{"formula": "Ba2Al2GeSi", "sg": "Imm2", "xc": "r2SCAN+rVV10", "magnetization M [Bohr magnetons per atom]": 0.00}